We ran HSE06 on Zn₂HgCdMg₂Te₆ (space group P2, monoclinic) (-1.2% isotropic strain within the (001) plane) and found that its longest center-to-vertex distance in the Mg coordination polyhedron is 2.820 Å and its relative change in the (001) interplanar spacing is 1.110 %.

We ran r²SCAN on MgZnTe2 (space group Pmc21) and found that its longest center-to-vertex distance in the Mg coordination polyhedron is 2.801 Å.

We ran r²SCAN on triclinic magnesium pyrovanadate (under uniaxial strain of +0.8% in the [100] direction) and found that its longest center-to-vertex distance in the Mg coordination polyhedron is 2.288 Å and its average Poisson strain is -0.322 %.

When Zr₂Hf₄Mg₃ (space group P-1, triclinic) is calculated with r²SCAN, the longest center-to-vertex distance in the Mg coordination polyhedron is 3.238 Å.

When Mg₆SO₃Se₂ (space group P1, triclinic) (+1% isotropic strain within the (100) plane) is calculated with r²SCAN, the longest center-to-vertex distance in the Mg coordination polyhedron is 2.219 Å and the relative change in the (100) interplanar spacing is -0.690 %.

When ordered BaMg₀.₅Cd₁.₅Ge₂ (space group C222, orthorhombic) is calculated with r²SCAN, the longest center-to-vertex distance in the Mg coordination polyhedron is 2.765 Å.

When Mg2HfO4 (space group C2/m) (-0.75% biaxial strain in the (100) plane) is calculated with r²SCAN, the longest center-to-vertex distance in the Mg coordination polyhedron is 2.023 Å and the relative change in the (100) interplanar spacing is 0.705 %.

We ran r²SCAN on BaMg2O3 (space group Immm) and found that its longest center-to-vertex distance in the Mg coordination polyhedron is 2.100 Å.

We ran HSE06 on Be₂MgSeS₂ (space group Cc, monoclinic) (under uniaxial strain of +2.4% in the [001] direction) and found that its longest center-to-vertex distance in the Mg coordination polyhedron is 2.531 Å and its average Poisson strain is -0.579 %.

We ran r²SCAN on Mg2HgZnTe4 (space group Pmm2) and found that its longest center-to-vertex distance in the Mg coordination polyhedron is 2.796 Å.

When MgSbO₂F (space group P2₁/m, monoclinic) (under uniaxial strain of -1% in the [001] direction) is calculated with r2SCAN+rVV10, the longest center-to-vertex distance in the Mg coordination polyhedron is 2.141 Å and the average Poisson strain is 0.438 %.

When MgCd2Te3 (space group Cmc21) is calculated with r²SCAN, the longest center-to-vertex distance in the Mg coordination polyhedron is 2.800 Å.